Simulation summary

Se2Cl2 (P21/c)
functional: HSE
calculated E_gap: 3.05 eV

9R polytype of BaIrO3 (R-3m), iridium-193 Mössbauer spectra
functional: r²SCAN
mean isomer shift δ with respect to metallic iridium: -1.06 mm/s

antiperovskite Ti3TlC
functional: r²SCAN
interband imaginary permittivity ε″ at 3 eV: 13
interband imaginary permittivity ε″ at 5 eV: 15

K2CoP4O12 (Cc)
functional: HSE
calculated E_gap: 5.00 eV

Sc5SiS4 (I4/m)
functional: r²SCAN
stiffness matrix element C11: 204 GPa
stiffness matrix element C12: 51.7 GPa
stiffness matrix element C13: 33.2 GPa
stiffness matrix element C33: 237 GPa
stiffness matrix element C44: 48.2 GPa
stiffness matrix element C66: 63.0 GPa

YFeIrGe2 (I-4m2)
functional: r²SCAN
mean Bader effective charge QB of Y: 1.73 e
mean Bader effective charge QB of Fe: 0.29 e
mean Bader effective charge QB of Ir: -1.21 e
mean Bader effective charge QB of Ge: -0.41 e

BaSn2S4 (Pnma)
functional: r²SCAN+SOC
magnitude of the valence-band spin splitting: 0.00 meV
linear-in-k valence-band spin-splitting parameter: 0.00 eV Å
conduction-band spin splitting: 0.00 meV
SOC-induced spin-splitting parameter α (conduction band): 0.00 eV Å

Sr2InWO6 (P21/c)
functional: r²SCAN+U
shear modulus μ: 68.3 GPa
Young's modulus: 179 GPa
Poisson's ratio (μ): 0.31
density: 7.09 g/cm3
bulk modulus: 158 GPa
universal elastic anisotropy index: 0.09

Zr2Te3 (R-3c)
functional: HSE
calculated E_gap: 0.00 eV

Y4BeI5 (C2/m)
functional: r²SCAN+rVV10
DOS(EF): 0.31 per eV per atom

Na2Fe2Cl7 (P21)
functional: r²SCAN+U+rVV10
electron effective mass along b: 35 m_e

V2RuB2 (P4/mbm)
functional: r²SCAN
magnitude of e²qQ/h at the Ru site: 118 MHz
highest NQR transition frequency for Ru: 35.4 MHz
main component Vzz of the EFG tensor at B: 0.13 ×10²¹ V/m²
asymmetry parameter of the electric field gradient at B: 0.09
magnitude of e²qQ/h at the B site: 0.126 MHz
highest NQR transition frequency for B: 0.063 MHz

La2Pd2Zn3 (C2/m)
functional: r²SCAN
perceptual lightness L*: 82
a* value: -4
b* value: 7
CIELAB chroma C*: 8

Zr2Ag2Al (Cmmm)
functional: r²SCAN
mean Bader effective charge QB of Zr: 0.89 e
mean Bader effective charge QB of Ag: -0.50 e
mean Bader effective charge QB of Al: -0.78 e

Y2Sn3 (P4/m)
functional: r²SCAN
main component Vzz of the EFG tensor at Y: -2.66 ×10²¹ V/m²
asymmetry parameter of the electric field gradient at Y: 0.27

CaCo4B4 (P42/n)
functional: r²SCAN
dNN(B–B): 1.77 Å
closest Co–B contact distance: 1.96 Å
closest Ca–B contact distance: 2.71 Å